formula  case  method  remark  quadrupole coupling C_Q of ⁶⁷Zn [MHz]  field-gradient asymmetry η
amorphous InGaZnO4  Zn atom (neighbours O at 1.94, 1.96 and 2.07 Å; H at 1.62 Å; nearest metal Ga at 2.85 Å; 1.62 Å from the defect) at interstitial H (charge -1; as H on metal; nearest metals Zn at 1.6 Å, Ga at 1.8 Å, Ga at 2.7 Å, In at 3.1 Å and Ga at 3.3 Å)  HSE06 on r2SCAN geometries  such values missed their lab check; a learned potential made the glass; usually not the lowest form at this charge  21.3  0.16